crystal  system  method  remark  result
the aqueous cleavage of the Ge-O bond of Ge(OH)2F-OSiH3 (a cluster model of SiGe's oxide) by OH⁻  3 further explicit waters, etchant at 1 mol/L, associative path  LC-ωPBE-D3(BJ)/SMD//B3LYP-D4  this method missed its lab check  ΔG of the reactant complex vs. separated reactants (25 °C) -16.8 kJ/mol; relative Gibbs free energy of TS1 (Ge-O bond forming and 2 H transfers, 25 °C, separated reactants set to zero) 9.7 kJ/mol; free energy of the adduct intermediate relative to the isolated reactants at 25 °C -55.4 kJ/mol; ΔG‡(TS2) with respect to the separated reactants for Ge–O bond scission at 25 °C -5.6 kJ/mol; Gibbs free energy of the product complex relative to the separated reactants at 25 °C -41.1 kJ/mol
aqueous cleavage of the Ge-O bond of Ge(GeH3)3-OGeH3 (a cluster model of germanium's native oxide) by water  in neat water with 3 additional explicit waters, direct route without adduct formation  ωB97M-V/C-PCM//B3LYP-D4  this method missed its lab check  ΔG of the reactant complex vs. separated reactants (25 °C) 26.5 kJ/mol; activation free energy with respect to the isolated reactants at 25 °C (Ge–O scission with new Ge–O bond formation and 4 H transfers) 107.0 kJ/mol; Gibbs free energy of the product complex relative to the separated reactants at 25 °C 29.8 kJ/mol
H2PO4⁻-assisted Si–O hydrolysis step in the aqueous etching of SiO2 (modeled by the Si(OSiH3)2F-OSiH3 cluster)  with 3 extra explicit water molecules and 1 M etchant, via an associative route  PBE0-D3(BJ)/SMD//B3LYP-D4  this method missed its lab check  ΔG of the reactant complex vs. separated reactants (25 °C) 26.9 kJ/mol; ΔG‡(TS1) vs. separated reactants (Si–O formation, 25 °C) 50.8 kJ/mol; ΔG of the first intermediate (adduct) vs. separated reactants at 25 °C 40.5 kJ/mol; G_rel of the 2nd TS (H transfer, 25 °C, reference: reactants at infinite separation) 40.5 kJ/mol; free energy of intermediate 2 (an adduct) with respect to the isolated reactants at 25 °C 36.6 kJ/mol; ΔG(INT3, adduct) vs. separated reactants at 25 °C 47.1 kJ/mol
the aqueous oxidation of the Ge-H bond of Ge(SiH3)3-H (a cluster model of SiGe) by HO2⁻  3 further explicit waters, etchant at 1 mol/L, one-step oxidation  PBE0-D3(BJ)/SMD//B3LYP-D4  this method missed its lab check  ΔG of the reactant complex vs. separated reactants (25 °C) 28.9 kJ/mol; ΔG‡ relative to separated reactants (Ge-O and H-O forming, Ge-H and O-O breaking, 25 °C) 101.2 kJ/mol; Gibbs free energy of the product complex relative to the separated reactants at 25 °C -328.7 kJ/mol
aqueous cleavage of the Sn-O bond of Sn(OH)3-OSi(OH)3 (a cluster model of a silicate of Sn) by water  pure-water hydrolysis, 3 explicit water molecules added  ωB97M-V/SMD//B3LYP-D4  this method missed its lab check; includes the metal's uptake of water; the metal may hold too few waters; forms with a further bridge, which can be much lower, were left out  ΔG of the reactant complex vs. separated reactants (25 °C) -44.8 kJ/mol; Gibbs free energy of the product complex relative to the separated reactants at 25 °C -16.7 kJ/mol
the aqueous cleavage of the Si-N bond of Si(OH)3-NH2 (a cluster model of silicon nitride) by HF with H3PO4  3 further explicit waters, etchant at 1 mol/L, its parts already together, associative path  r2SCAN-D4/SMD//B3LYP-D4  this method missed its lab check  ΔG of the reactant complex vs. separated reactants (25 °C) -18.5 kJ/mol; free energy of TS1 (Si–F formation with H transfer) relative to the isolated reactants at 25 °C -10.8 kJ/mol; free energy of the adduct intermediate relative to the isolated reactants at 25 °C -53.6 kJ/mol; ΔG‡(TS2) with respect to the separated reactants for Si–N bond scission at 25 °C -27.1 kJ/mol; Gibbs free energy of the product complex relative to the separated reactants at 25 °C -89.8 kJ/mol
the aqueous cleavage of the B-F bond of [B(OH)2F-F]⁻ by water (helped by HF)  3 further explicit waters, etchant at 1 mol/L, dissociative path  PBE0-D3(BJ)/SMD//B3LYP-D4  this method missed its lab check  ΔG of the reactant complex vs. separated reactants (25 °C) 11.4 kJ/mol; Gibbs energy of the first transition state relative to the separated reactants (B-F breaks and H transfer, 25 °C) 59.0 kJ/mol; Gibbs energy of the reaction intermediate referenced to the infinitely separated reactants (after bond scission, with no group in its place, 25 °C) 29.9 kJ/mol; Gibbs free energy of TS2 (B–O bond formation with H transfer) relative to the separated reactants at 25 °C 47.2 kJ/mol; Gibbs free energy of the product complex relative to the separated reactants at 25 °C 31.1 kJ/mol
Si-N bond scission by aqueous NH3 in Si(OH)3-NHSiH3 (a model cluster for Si3N4)  with 3 extra explicit water molecules and 1 M etchant, via an associative route  ωB97M-V/C-PCM//B3LYP-D4  this method missed its lab check  ΔG of the reactant complex vs. separated reactants (25 °C) 8.6 kJ/mol; free energy of TS1 (Si–O formation with H transfer) relative to the isolated reactants at 25 °C 63.2 kJ/mol; ΔG of the first intermediate (adduct) vs. separated reactants at 25 °C 55.8 kJ/mol; G_rel of the 2nd TS (H transfer, 25 °C, reference: reactants at infinite separation) 70.0 kJ/mol; free energy of intermediate 2 (an adduct) with respect to the isolated reactants at 25 °C 32.0 kJ/mol; ΔG(isolated reactants → TS3) at 25 °C with the Si-N bond forming in TS3 86.3 kJ/mol
Si-Ge bond-breaking step in wet etching of SiGe (modeled by the Si(GeH3)2(OH)-GeH3 cluster) by liquid water  +3 explicit H2O, pure H2O, associative  r2SCAN-D4/SMD//B3LYP-D4  this method missed its lab check  ΔG of the reactant complex vs. separated reactants (25 °C) 7.6 kJ/mol; ΔG of the first intermediate (adduct) vs. separated reactants at 25 °C 71.9 kJ/mol; G_rel of the 2nd TS (H transfer, 25 °C, reference: reactants at infinite separation) 80.3 kJ/mol; free energy of intermediate 2 (an adduct) with respect to the isolated reactants at 25 °C 81.5 kJ/mol; Gibbs energy of the third activated complex (breaking of the Si-Ge bond and transfer of H) minus that of the separated reactants at 25 °C 80.0 kJ/mol; free-energy change for forming the third intermediate (cleaved bond, new group at the reaction centre) from the separated reactants at 25 °C 60.7 kJ/mol
the aqueous cleavage of the Si-C bond of Si(OH)3-CH2SiH3 (a cluster model of SiC or SiCO) by H3PO4  3 further explicit waters, etchant at 1 mol/L, dissociative path  r2SCAN-D4/SMD//B3LYP-D4  this method missed its lab check  ΔG of the reactant complex vs. separated reactants (25 °C) 16.5 kJ/mol; free energy of INT1 (bond still intact) relative to isolated reactants at 25 °C 127.8 kJ/mol; Gibbs energy of the second reaction intermediate referenced to the infinitely separated reactants (after bond scission, with no group in its place, 25 °C) 103.5 kJ/mol; Gibbs energy of the third intermediate relative to the separated reactants (with the bond broken and nothing in its place, 25 °C) 103.6 kJ/mol; relative Gibbs energy of TS4 (Si-O bond forming, 25 °C, separated reactants = 0) 116.4 kJ/mol; Gibbs free energy of the product complex relative to the separated reactants at 25 °C -68.7 kJ/mol
HF-mediated Sn–O bond scission in the SnO2 model cluster Sn(OH)2F-OSn(OH)3 in water  with 3 extra explicit water molecules and 1 M etchant, route where the new group first attaches to the metal  PBE0-D3(BJ)/SMD//B3LYP-D4  this method missed its lab check; includes the metal's uptake of water; the metal may hold too few waters; forms with a further bridge, which can be much lower, were left out  ΔG of the reactant complex vs. separated reactants (25 °C) -71.7 kJ/mol; relative Gibbs free energy of TS1 (Sn-F bond forming and 2 H transfers, 25 °C, separated reactants set to zero) -51.3 kJ/mol; ΔG of the intermediate vs. separated reactants (bond intact, new ligand other than H2O on the metal, 25 °C) -98.2 kJ/mol; Gibbs free energy of the product complex relative to the separated reactants at 25 °C -88.9 kJ/mol
H3O⁺-mediated Si–O bond hydrolysis in Si(OH)F2–OSiH3 (SiO2 cluster model) in aqueous solution  with 3 extra explicit water molecules and 1 M etchant, via an associative route  r2SCAN-D4/SMD//B3LYP-D4  this method missed its lab check; probably too high, as the hydronium must stay beside the bond  ΔG of the reactant complex vs. separated reactants (25 °C) 28.9 kJ/mol; ΔG‡(TS1) vs. separated reactants (Si–O formation, 25 °C) 57.0 kJ/mol; ΔG of the first intermediate (adduct) vs. separated reactants at 25 °C 45.5 kJ/mol; G_rel of the 2nd TS (H transfer, 25 °C, reference: reactants at infinite separation) 64.7 kJ/mol; free energy of intermediate 2 (an adduct) with respect to the isolated reactants at 25 °C 65.7 kJ/mol; ΔG(INT3, adduct) vs. separated reactants at 25 °C 64.1 kJ/mol